Computed values

S-substituted N dangling bond (two Si neighbours) near the Si2N2O/Si(001) interface, 0.4 Å into the amorphous Si2N2O from interface 1
functional: r²SCAN
remark: one site in one model; one charge is only metastable; a nearby site is lower; a lower state of another sort isn't counted; includes a wider rearrangement of the stack; its depth differs with its charge; the same calculation in HSE06 missed its lab check
transition level above valence band of Si (+1/0): -1.15 eV

a single Pt adatom on Cu(110) under 3% of biaxial tension
functional: GGA-PBEsol
remark: the same calculation in r2SCAN+rVV10 missed its lab check on metal adatoms; the adatom is metastable, as it's lower once it enters or rearranges the surface
adsorption energy from the free atom (negative if bound): -6.043 eV

NiAl [Pm-3m], Cu-O pair (Cu on Ni's site and O off-centre on a vacant Ni site), CsCl type structure, 108-site supercell, 4.94 Å apart, on lattice sites 4.05 Å apart, sharing no host neighbours, O beside 4 Al and 1 Ni
functional: PBEsol on rescaled r2SCAN geometries
remark: not checked against measurements; may include binding to the vacancy beside O
binding energy (positive if they attract): 0.009 eV

an O vacancy with added F near the interface of SiO2 on Si0.75Ge0.25(001) strained to Si, 0.3 Å into the Si0.75Ge0.25 from interface 1
functional: HISS
remark: one site in one model; a metastable level in HSE06; the same calculation in HSE06 missed its lab check
transition level above valence band of Si0.75Ge0.25 (+1/0): 0.95 eV
transition level above valence band of Si0.75Ge0.25 (0/-1): 1.00 eV

Zn_Ti in a-Ru50Ti50, mean over sites
functional: PBEsol on r2SCAN geometries
remark: not checked against measurements; a learned potential made the glass; only 1 site gave a value; sites were chosen for an easy hop of the host's atom
binding energy to a neighbouring Ti vacancy (positive if they attract): 0.03 eV
barrier to hop into a neighbouring Ti vacancy: 0.94 eV

(110) surface of MgF2, reaction Mg* + F* + Zn(C2H5)2(g) → Mg(C2H5)* + ZnF(C2H5)(g) at a top Mg atom (originally bonded to 5 F), 1.58 nm² cell
functional: RPBE//r2SCAN+rVV10
remark: not checked against measurements
reaction energy of the ligand's uptake: 2.60 eV

reaction 2/3 Al(CH3)3(g) + MoO2I2(g) → Mo(s) + 2/3 AlI3(g) + 2 CO(g) + 3 H2(g)
functional: r2SCAN+rVV10//rev-vdW-DF2
remark: this method missed its lab check, putting depositions too far uphill
electronic reaction energy: 3.21 eV
reaction free energy with each gas at 1 bar (200 °C): 0.35 eV
reaction free energy with each gas at 1 bar (300 °C): -0.13 eV
reaction free energy with each gas at 1 bar (400 °C): -0.60 eV

one added water molecule (whole or as two hydroxyls) in amorphous In-Ga-Zn oxide (In:Ga:Zn = 1:1:2), at a site beside a void where it rests at charge 0 as two hydroxyls, with O bonded to Zn at 2.06 Å, Zn at 2.08 Å, In at 2.18 Å, and O bonded to Ga at 1.90 Å, Zn at 2.07 Å
functional: HSE06 (relaxed in HSE06)
remark: a learned potential made the glass; not checked against measurements, and a related check on crystals missed; one site in one model; includes a lasting rearrangement of the glass
energy as two hydroxyls less that as the whole molecule: -0.63 eV